DFT results

compound	space group	case	functional	remark	result
tetragonal yttrium indium silicide (Y16InSi11)	P-4, no. 81	-	r2SCAN meta-GGA	-	atomic volume 25 Å3/atom
monoclinic Ti9C6Sb2	C2/m, no. 12	-	r2SCAN meta-GGA	the magnetic order is undecided	maximum atomic magnetic moment μ_max 0.06 μ_B; saturation magnetization 0.03 T; absolute value of the spin polarization at EF 16 %; E(lowest non-FM order) − E(FM) 0.6 meV per magnetic atom
trigonal barium zirconium nitride (Ba2Zr6N9)	P-31m, no. 162	-	DFT (PBEsol)	-	K0 158 GPa
trigonal Sc4Zr6C8SCl3	P-3m1, no. 164	-	r2SCAN meta-GGA	-	magnetization M 0.0 μB/atom
triclinic potassium magnesium aluminum nitride (KMgAl3N4)	P-1, no. 2	(01-1) surface	HSE06, as a correction to r²SCAN	-	ionisation energy (IE) of the most stable crystal face calculated with HSE06 3.49 eV; electron affinity χ calculated with HSE06 -1.04 eV
chalcopyrite Ga0.5Al0.5N	-	-	r2SCAN meta-GGA	-	shear modulus G 122 GPa; Young's modulus 304 GPa
hexagonal titanium tungsten carbide (TiWC2)	P63/mmc, no. 194	(10-10) surface	r2SCAN meta-GGA	-	surface formation energy 3.0 J/m^2
Sr8NiFe6RhO24	P4/mmm	-	r2SCAN meta-GGA	-	atomic volume 11 Å3/atom